Computed values

Ge2 Hf1 Ni2 in I4/mmm, neutral Ge-on-Ni antisite defect, 25-atom cell by AM05 -> average DOS within approximately ±0.4 eV of the Fermi level 0.414 states/eV per atom
Hf4 Mg1 Zr5 in P4/mmm, neutral N interstitial defect, 40-atom cell by PBEsol -> average DOS within approximately ±0.4 eV of the Fermi level 1.157 states/eV per atom
Fe3Ga2 in R-3m, Sn substituting for Ga, 1 in 14 by PBEsol -> average DOS within approximately ±0.4 eV of the Fermi level 0.690 states/eV per atom, spin polarisation near the Fermi level -30.05 %, total magnetic moment per cell 43.07 μB, largest on-site spin moment 2.303 μB
Ta2CoAl3 in R-3m, W substituting for Ta, 1 in 8 by r²SCAN+SOC -> average DOS within approximately ±0.4 eV of the Fermi level 0.664 states/eV per atom
Co5Ag3 in P1, Cd substituting for Ag (next to 6 Ag and 6 Co), 1 in 12 by r²SCAN -> average DOS within approximately ±0.4 eV of the Fermi level 0.708 states/eV per atom, spin polarisation near the Fermi level -63.50 %, total magnetic moment per cell 36.6 μB, largest on-site spin moment 1.960 μB
Ba1 Bi1 Cu1 in P-6m2 by LDA -> average DOS within approximately ±0.4 eV of the Fermi level 0.374 states/eV per atom
Ca1 Y3 in P6_3/mmc, Ba-for-Ca substitution, 1 in 6 by rMS-RPBEl -> average DOS within approximately ±0.4 eV of the Fermi level 1.769 states/eV per atom
Ti3Bi in C2, neutral Bi vacancy, 32-atom cell by PBEsol -> average DOS within approximately ±0.4 eV of the Fermi level 1.146 states/eV per atom
LaAg9Zn3 in P-1, Mg substituting for Ag (10-fold site), 1 in 18 by r²SCAN -> average DOS within approximately ±0.4 eV of the Fermi level 0.389 states/eV per atom
Ag1 Ba2 Ga4 Ge3 in P-4m2, neutral Ba vacancy defect, 30-atom cell by HSE06 -> average DOS within approximately ±0.4 eV of the Fermi level 0.288 states/eV per atom
Nb1 S1 Se3 W1 in Pmn2_1, Te-for-S substitution, 1 in 4 by GFN1-xTB (tight binding) -> average DOS within approximately ±0.4 eV of the Fermi level 0.595 states/eV per atom
Al3 Cr1 Ge2 Hf3 in P31m, neutral Hf vacancy defect, 27-atom cell by SCAN+rVV10 -> average DOS within approximately ±0.4 eV of the Fermi level 0.409 states/eV per atom, spin polarisation near the Fermi level -29.47 %, total magnetic moment per cell 4.384 μB, largest on-site spin moment 2.719 μB
Ir1 O2 in Pa-3, Br-for-O substitution, 12.5% Br by HISS -> average DOS within approximately ±0.4 eV of the Fermi level 0.536 states/eV per atom
Hf1 Mo2 N4 Nb1 in P3m1, neutral Nb-on-Hf antisite defect, 32-atom cell by MS-PBEl -> average DOS within approximately ±0.4 eV of the Fermi level 0.481 states/eV per atom
Ir in I4/mmm, As substituting for Ir, 1 in 36 by PBEsol -> average DOS within approximately ±0.4 eV of the Fermi level 0.947 states/eV per atom
NbW2S3Se3 in P3m1 by MS-B86bl -> average DOS within approximately ±0.4 eV of the Fermi level 0.256 states/eV per atom
Zr2TiAu in P4/mmm by HSE06 -> average DOS within approximately ±0.4 eV of the Fermi level 0.659 states/eV per atom
Nb5 Ta2 in C2/m, neutral Ta vacancy defect, 28-atom cell by r²SCAN+SOC -> average DOS within approximately ±0.4 eV of the Fermi level 1.283 states/eV per atom
Ni9 Sb2 Ta1 in P4/mmm by SOGGA -> average DOS within approximately ±0.4 eV of the Fermi level 0.654 states/eV per atom
Al6 Cu1 Pd5 in P2/m by HSE03 -> average DOS within approximately ±0.4 eV of the Fermi level 0.226 states/eV per atom
Sc2ZrZn in P4/mmm, neutral Sc-on-Zr antisite, 32-atom cell by LDA (VWN) -> average DOS within approximately ±0.4 eV of the Fermi level 1.120 states/eV per atom
C2 Ga1 S1 Ti4 in P-6m2, Ge-for-Ga substitution, 1 in 4 by TASK -> average DOS within approximately ±0.4 eV of the Fermi level 0.299 states/eV per atom
C2 Ga1 Mn4 Zn1 in P-6m2 by r²SCAN+rVV10 -> average DOS within approximately ±0.4 eV of the Fermi level 0.368 states/eV per atom, spin polarisation near the Fermi level -28.52 %, largest on-site spin moment 2.528 μB
C15 ZrCr2, neutral Cr vacancy defect, 24-atom cell by r²SCAN -> average DOS within approximately ±0.4 eV of the Fermi level 1.038 states/eV per atom
Co1 Hf1 Si2 Zr1 in C2/m, neutral Co-on-Hf antisite defect, 30-atom cell by HISS (remark: doubtful: the cells may be in different spin or electronic states, so their differences needn't come from the stated change) -> average DOS within approximately ±0.4 eV of the Fermi level 0.268 states/eV per atom
anti-Th3P4-type Gd4Sb3, Sn-for-Sb substitution, 1 in 12 by PBEsol -> average DOS within approximately ±0.4 eV of the Fermi level 3.097 states/eV per atom, spin polarisation near the Fermi level -75.72 %, total magnetic moment per cell 119.6 μB, largest on-site spin moment 7.241 μB
Ga1 Mg1 Rh1 Zr1 in F-43m by PBEsol -> average DOS within approximately ±0.4 eV of the Fermi level 0.433 states/eV per atom
Al1 Ca1 Cu1 in P31m by HSE06 -> average DOS within approximately ±0.4 eV of the Fermi level 0.387 states/eV per atom
Co3 Si1 in P6_3/mmc by rev-vdW-DF2 -> average DOS within approximately ±0.4 eV of the Fermi level 1.313 states/eV per atom
C2 Sb1 Si1 Ti4 in P-6m2, neutral Si-on-C antisite defect, 32-atom cell by HSE06 -> average DOS within approximately ±0.4 eV of the Fermi level 0.391 states/eV per atom
Mg4CuGa in C2/c, neutral Ga-on-Mg antisite (12-fold site), 24-atom cell by LDA -> average DOS within approximately ±0.4 eV of the Fermi level 0.356 states/eV per atom
C2 Ta1 V1 in P3 by r²SCAN+SOC -> average DOS within approximately ±0.4 eV of the Fermi level 0.445 states/eV per atom